Simulation summary

| Compound | Symmetry | System | Functional | Remark | Result |
|---|---|---|---|---|---|
| Mg5SSeTe3 | R3m | - | r²SCAN | - | harmonic average of the effective mass of holes over crystal directions 0.559 m_e |
| SrAg$_{2}$SnS$_{3}$Se | No. 1 | +0.75% [010] uniaxial strain | optPBE-vdW | doubtful: the gap is so narrow that the bands may be crossed or inverted | computed smallest valence-to-conduction band gap at the same k-point 0.734 eV |
| C$_{8}$H$_{18}$N$_{2}$S$_{4}$ | No. 12 | - | HSE06+D3(BJ) | - | conduction-band effective mass 1.45 m_e |
| PbZn$_{4}$Se$_{2}$Te$_{3}$ | No. 12 | under 1.5 GPa pressure | PBEsol | - | mean atomic volume 22.2 A^3/atom |